Computed values

## TaW2Mo (Fm-3m), (110)-oriented surface, 9.0 Å thin film
HSE results
remark: doubtful: it includes the strain energy of another functional's geometry
surface formation energy: 3.43 J/m2

## BaCaPb (P4/nmm), (101)-oriented surface, 13.3 Å thin film
r²SCAN results
surface formation energy: 0.83 J/m2

## TiVO4 (C222_1), (110)-oriented surface, 9.2 Å thin film
r²SCAN results
surface formation energy: 0.82 J/m2

## SrMgSn (Pnma), (001)-oriented surface, 17.5 Å thin film
HSEsol results
remark: doubtful: it includes the strain energy of another functional's geometry
surface formation energy: 0.78 J/m2

## Cs2SnHg2Te4 (C2/m), (100)-oriented surface, 8.1 Å thin film
r²SCAN+rVV10 results
surface formation energy: 0.30 J/m2

## BeZn2Te3 (Imm2), (100) surface, 10.4 Å film
GGA-PBEsol results
surface formation energy: 0.37 J/m2

## barium divanadate (C2/m), (110)-oriented surface, 18.5 Å thin film
HSE12s results
remark: doubtful: it includes the strain energy of another functional's geometry
surface formation energy: 0.44 J/m2

## LaRh2SbAs (P4/nmm), (100) surface, 6.6 Å film
PET-OMat-S (machine-learned potential) results
surface formation energy: 0.98 J/m2

## Mg4In5Ga (P4/mmm), (101)-oriented surface, 12.8 Å thin film
LDA results
remark: doubtful: it includes the strain energy of another functional's geometry
surface formation energy: 0.72 J/m2

## Zr4PtGa (I422), (100)-oriented surface, 13.3 Å thin film
rev-vdW-DF2 results
remark: doubtful: it includes the strain energy of another functional's geometry
surface formation energy: 2.07 J/m2

## IrAg2CuAl4 (P3m1), (11-20)-oriented surface, 4.2 Å thin film
GGA-PBEsol results
surface formation energy: 1.35 J/m2

## Ir8Pt (I4/mmm), (100) surface, 12.2 Å film
HSE results
remark: doubtful: it includes the strain energy of another functional's geometry
surface formation energy: 3.30 J/m2

## Ba2HfS2Se2 (I4/mmm), (100)-oriented surface, 4.9 Å thin film
HSE results
surface formation energy: 0.40 J/m2

## Y2Cu2O5 (C2/m), (010)-oriented surface, 7.8 Å thin film
PET-OMat-S (machine-learned potential) results
surface formation energy: 1.00 J/m2

## KCuTe (P-6m2), (11-20)-oriented surface, 11.0 Å thin film
r²SCAN results
surface formation energy: 0.38 J/m2

## BeAg2I4 (I-42m), (101)-oriented surface, 16.7 Å thin film
r²SCAN results
surface formation energy: 0.10 J/m2